Computed values

acid hydrolysis reaction of SiF3-OTi(OH)3 with H3O⁺ (aqueous Si–O cleavage, Ti silicate cluster model), associative pathway, 3 additional explicit waters, etchant concentration 1 mol/L
functional: r2SCAN-D4/SMD//B3LYP-D4
remark: this method missed its lab check; includes the metal's uptake of water; the metal may hold too few waters; forms with a further bridge, which can be much lower, were left out
free energy of the pre-reaction complex with respect to the isolated reactants at 25 °C: -2.7 kJ/mol
free energy of the Si–O bond-forming transition state TS1 relative to the isolated reactants at 25 °C: 21.4 kJ/mol
G_rel of the 1st intermediate (adduct, T = 25 °C, referenced to separated reactants): 12.9 kJ/mol
relative Gibbs energy of TS2 (hydrogen transfer, 25 °C, separated reactants as zero): 10.7 kJ/mol
relative Gibbs energy of the adduct INT2 (25 °C, separated reactants as zero): 8.2 kJ/mol
ΔG‡ for Si-O bond cleavage via TS3 measured from the separated reactants at 25 °C: 38.4 kJ/mol

the aqueous cleavage of the Si-O bond of SiH2(GeH3)-OH (a cluster model of SiGe) by H3PO4, 3 further explicit waters, etchant at 1 mol/L, direct path with no adduct
functional: r2SCAN-D4/SMD//B3LYP-D4
remark: this method missed its lab check
free energy of the pre-reaction complex with respect to the isolated reactants at 25 °C: 20.4 kJ/mol
Gibbs energy at 25 °C of the activated complex (forming Si···O, breaking Si···O, transfer of 3 H) minus that of the isolated reactants: 60.5 kJ/mol
G_rel of the product complex (25 °C, reference: infinitely separated reactants): 3.8 kJ/mol

the aqueous oxidation of the Ge-H bond of GeH(SiH3)2-H (a cluster model of SiGe) by ClO⁻, 3 further explicit waters, etchant at 1 mol/L, one-step oxidation
functional: ωB97M-V/C-PCM//B3LYP-D4
remark: this method missed its lab check
free energy of the pre-reaction complex with respect to the isolated reactants at 25 °C: 40.6 kJ/mol
Gibbs energy of the transition state relative to the separated reactants (Ge-O forms, H-O forms, Ge-H breaks and O-Cl breaks, 25 °C): 131.7 kJ/mol
G_rel of the product complex (25 °C, reference: infinitely separated reactants): -310.2 kJ/mol

HF2⁻ attack on a GeH2F-SiH3 cluster representing SiGe with Ge–Si bond rupture in aqueous medium, associative pathway, 3 additional explicit waters, etchant concentration 1 mol/L
functional: DLPNO-CCSD(T)/CBS//B3LYP-D4 plus ωB97M-V/SMD solvation
remark: this method missed its lab check
free energy of the pre-reaction complex with respect to the isolated reactants at 25 °C: 18.6 kJ/mol
G_rel of the 1st intermediate (adduct, T = 25 °C, referenced to separated reactants): 23.6 kJ/mol
second-intermediate free energy referenced to the free reactants (bond broken, entering group bonded to the centre, 25 °C): 162.9 kJ/mol
G_rel of the product complex (25 °C, reference: infinitely separated reactants): -4.6 kJ/mol

reaction in which water breaks the Si-F bond of aqueous Si(OH)3-F, +2 explicit H2O, pure H2O, associative
functional: PBE0-D3(BJ)/SMD//B3LYP-D4
remark: this method missed its lab check
free energy of the pre-reaction complex with respect to the isolated reactants at 25 °C: 4.0 kJ/mol
free energy of the Si–O bond-forming transition state TS1 relative to the isolated reactants at 25 °C: 38.8 kJ/mol
G_rel of the 1st intermediate (adduct, T = 25 °C, referenced to separated reactants): 36.2 kJ/mol
relative Gibbs energy of the adduct INT2 (25 °C, separated reactants as zero): 59.9 kJ/mol
G_rel of TS3 (breaking Si···F bond, 2 H transfers, zero at separated reactants, 25 °C): 74.9 kJ/mol
G_rel of the product complex (25 °C, reference: infinitely separated reactants): 29.1 kJ/mol

reaction in which the F⁻ anion splits the Si–O bond of SiF3–OHf(OH)3 (a cluster model of hafnium silicate) in water, associative pathway, 3 additional explicit waters, etchant concentration 1 mol/L
functional: r2SCAN-D4/SMD//B3LYP-D4
remark: this method missed its lab check; includes the metal's uptake of water; the metal may hold too few waters; forms with a further bridge, which can be much lower, were left out
free energy of the pre-reaction complex with respect to the isolated reactants at 25 °C: -46.8 kJ/mol
free energy of the Si–F bond-forming transition state TS1 relative to the isolated reactants at 25 °C: -37.9 kJ/mol
G_rel of the 1st intermediate (adduct, T = 25 °C, referenced to separated reactants): -58.8 kJ/mol
free energy at 25 °C of the second activated complex (2 hydrogen transfers) relative to the sum of the individual reactant free energies: -28.3 kJ/mol
relative Gibbs energy of the adduct INT2 (25 °C, separated reactants as zero): -39.4 kJ/mol
relative Gibbs energy of TS3 at 25 °C (Si-O bond formation and H transfer, separated reactants = 0): -20.5 kJ/mol

aluminum silicate model compound SiF3-OAl(OH)2(H2O) undergoing Si–O cleavage by HF2⁻ in aqueous medium, associative pathway, 3 additional explicit waters, etchant concentration 1 mol/L
functional: ωB97M-V/C-PCM//B3LYP-D4
remark: this method missed its lab check; includes the metal's uptake of water; the metal may hold too few waters; forms with a further bridge, which can be much lower, were left out
free energy of the pre-reaction complex with respect to the isolated reactants at 25 °C: -17.3 kJ/mol
free energy of the Si–F bond-forming transition state TS1 relative to the isolated reactants at 25 °C: -13.7 kJ/mol
G_rel of the 1st intermediate (adduct, T = 25 °C, referenced to separated reactants): -34.2 kJ/mol
relative Gibbs energy of the adduct INT2 (25 °C, separated reactants as zero): -33.3 kJ/mol
G(TS3) − G(separated reactants) at 25 °C for forming the Si–F bond with 2 H transfers: -13.3 kJ/mol
G_rel of the 3rd intermediate (adduct, T = 25 °C, zero at isolated reactants): -60.8 kJ/mol

Hf–N bond cleavage in Hf(OH)3-NH2 (a cluster model of an oxidized hafnium nitride surface) by HCl in aqueous solution, via initial addition of the incoming ligand to the metal, 1 M etchant as a preformed complex, 3 added explicit waters
functional: ωB97M-V/C-PCM//B3LYP-D4
remark: this method missed its lab check; includes the metal's uptake of water; the metal may hold too few waters
free energy of the pre-reaction complex with respect to the isolated reactants at 25 °C: -181.8 kJ/mol
free energy of the Hf–Cl bond-forming transition state TS1 relative to the isolated reactants at 25 °C: -146.5 kJ/mol
G_rel of the intermediate after coordination of a new non-water ligand to the metal and before bond cleavage (25 °C, reference: separated reactants): -186.0 kJ/mol
ΔG‡ of the second TS (Hf–N scission with H transfer, 25 °C) measured from the separated reactants: -119.9 kJ/mol
G_rel of the product complex (25 °C, reference: infinitely separated reactants): -184.3 kJ/mol